amorphous Ge37Se39.1Te23.9
functional: a learned potential
density ρ: 4.664 g/cm³
number density of atoms: 31.82 atoms/nm³
mean coordination number (MCN): 2.764

amorphous zirconium lanthanum aluminum silicon oxide (La/(Zr+La+Al+Si) = 0.31, Al/(Zr+La+Al+Si) = 0.25, Si/(Zr+La+Al+Si) = 0.07)
functional: r2SCAN with HSE06's shift
remark: a learned potential made the glass
calculated Tauc bandgap E_g: 5.36 eV
optical constant n at 633 nm: 1.991

amorphous Si52N25C23 at 2.590 g/cm³
functional: r2SCAN+rVV10
remark: a learned potential made the glass
Young's modulus: 211 GPa
average distance between bonded atoms: 1.917 Å
formation energy relative to the pure elements: -0.268 eV/atom
p: -9.4 GPa

amorphous zirconium hafnium aluminum tantalum oxide (Hf/(Zr+Hf+Al+Ta) = 0.26, Al/(Zr+Hf+Al+Ta) = 0.23, Ta/(Zr+Hf+Al+Ta) = 0.18)
functional: DFT-r2SCAN
remark: a learned potential made the glass
static dielectric constant ε_0: 18.3

amorphous SiBaAlON (35.7 at.% Si, 2.9 at.% Ba, 2.5 at.% Al, 20.6 at.% O and 38.3 at.% N)
functional: r2SCAN+rVV10
remark: a learned potential made the glass
density ρ: 3.181 g/cm³
Young's modulus: 176 GPa
mean number of nearest neighbours around a cation: 4.30
average distance between bonded atoms: 1.887 Å
formation energy relative to the pure elements: -1.71 eV/atom

amorphous S-As-Ga (15 at.% As and 6 at.% Ga, balance S)
functional: a learned potential
density ρ: 2.512 g/cm³
number density of atoms: 37.13 atoms/nm³
mean coordination number (MCN): 2.283

amorphous aluminum silicon oxide (Si/(Al+Si) = 0.44)
functional: DFT-HSE06
remark: a learned potential made the glass
calculated gap with tail states: 5.69 eV

amorphous indium aluminum silicon oxide (Al/(In+Al+Si) = 0.33, Si/(In+Al+Si) = 0.08)
functional: r2SCAN+rVV10
remark: a learned potential made the glass
density ρ: 5.494 g/cm³
Young's modulus: 119 GPa
mean number of nearest neighbours around a cation: 5.15
average distance between bonded atoms: 2.023 Å
formation energy relative to the pure elements: -2.36 eV/atom

amorphous indium gallium silicon oxide (In0.88Ga0.06Si0.06O1.53)
functional: r2SCAN with HSE06's shift
remark: a learned potential made the glass
optical constant n at 633 nm: 2.093

amorphous Si0.57C0.43:H (14 at.% H, mass density 2.248 g cm⁻³)
functional: r2SCAN+rVV10
remark: a learned potential made the glass
Young's modulus: 145 GPa
average distance between bonded atoms: 1.959 Å
formation energy relative to the pure elements: 0.208 eV/atom
p: -4.3 GPa

amorphous Sn-Si-O (cation ratio Sn:Si = 79:21)
functional: r2SCAN+rVV10
remark: a learned potential made the glass
density ρ: 5.685 g/cm³
Young's modulus: 110 GPa
mean number of nearest neighbours around a cation: 5.47
average distance between bonded atoms: 2.001 Å
formation energy relative to the pure elements: -1.95 eV/atom

amorphous HfON (34.5 at.% Hf, 58.3 at.% O and 7.2 at.% N)
functional: DFT-r2SCAN
remark: a learned potential made the glass
static dielectric constant ε_0: 20.2

amorphous Sb23Ga17Se60
functional: DFT-r2SCAN
remark: a learned potential made the glass
static dielectric constant ε_0: 18.6

amorphous LaSiAlON (18.5 at.% La, 16.4 at.% Si, 6.2 at.% Al, 37.1 at.% O and 21.8 at.% N)
functional: DFT-HSE06
remark: a learned potential made the glass
calculated gap with tail states: 3.99 eV

amorphous silicon aluminum oxide (Al/(Si+Al) = 0.42)
functional: DFT-r2SCAN
remark: a learned potential made the glass
static dielectric constant ε_0: 4.77

amorphous Sb20In18Te52S10
functional: r2SCAN with HSE06's shift
remark: a learned potential made the glass; this method failed a lab check: Tauc gap, between like materials
calculated Tauc bandgap E_g: 0.889 eV

amorphous Se-As (15 at.% As, balance Se)
functional: DFT-HSE06
remark: a learned potential made the glass
calculated E_g excluding tail states: 2.14 eV

amorphous lanthanum silicon yttrium oxide (Si/(La+Si+Y) = 0.38, Y/(La+Si+Y) = 0.24)
functional: DFT-HSE06
remark: a learned potential made the glass
calculated gap with tail states: 5.55 eV

amorphous titanium niobium oxide (Ti0.77Nb0.23O2.115)
functional: r2SCAN with HSE06's shift
remark: a learned potential made the glass
calculated Tauc bandgap E_g: 4.01 eV
optical constant n at 633 nm: 2.370

amorphous S-Sn-In-Te (11 at.% Sn, 7 at.% In and 6 at.% Te, balance S)
functional: r2SCAN+rVV10
remark: a learned potential made the glass
density ρ: 3.329 g/cm³
Young's modulus: 20.5 GPa
average CN: 2.71
average distance between bonded atoms: 2.407 Å
formation energy relative to the pure elements: -0.143 eV/atom

amorphous hafnium aluminum silicon niobium oxide (Al/(Hf+Al+Si+Nb) = 0.21, Si/(Hf+Al+Si+Nb) = 0.18, Nb/(Hf+Al+Si+Nb) = 0.11)
functional: DFT-r2SCAN
remark: a learned potential made the glass
static dielectric constant ε_0: 14.3

amorphous S-Ge-Sb-As (25 at.% Ge, 20 at.% Sb and 18 at.% As, balance S)
functional: r2SCAN with HSE06's shift
remark: a learned potential made the glass
optical constant n at 1550 nm: 3.801

amorphous Zr81Hf14Si5 oxynitride with 50% N
functional: DFT-r2SCAN
remark: a learned potential made the glass
static dielectric constant ε_0: 30.5

amorphous magnesium silicon oxide (Si/(Mg+Si) = 0.48)
functional: DFT-r2SCAN
remark: a learned potential made the glass
energy of formation (E_form): -2.922 eV/atom